Computed values

[DFT (PBEsol)] cubic nickel (#225), free-standing (111) slab, 0.2 nm thick,, thickness of 1 atomic plane: density of states at the Fermi level = 2.25 states/(eV atom)
[r²SCAN + T-matrix and Boltzmann transport] corundum (alumina), Se at the O position, defect charge +4, off-center Se resembling an interstitial next to a vacancy, scattering by free carriers excluded, 1e20 defects per cm³, mean over crystal directions (remark: this method missed its lab check on dopants that give free carriers; the defect's scattering is probably a little low): lattice thermal conductivity κL at 300 K for a boundary mean free path of 20 nm = 8.83 W m⁻¹ K⁻¹, lattice thermal conductivity κL at 300 K for a boundary mean free path of 100 nm = 12.7 W m⁻¹ K⁻¹, lattice thermal conductivity κL at 300 K for a boundary mean free path of 1000 nm = 18.3 W m⁻¹ K⁻¹
[r²SCAN+rVV10] octafluorocyclobutane adsorbed on chlorinated monoclinic HfO2(-111), with 2.3 terminal Cl and 6.9 bridging Cl per nm², undissociated, 0.76 molecules/nm²: d_min(F_ads···Hf_surf), nonbonded = 3.81 Å
[RPBE//rev-vdW-DF2] the reaction HI* → H* + I* on Co/Si-terminated CoSi2(110) (remark: not checked against measurements): energy change of the surface reaction, each species adsorbed on its own = -1.07 eV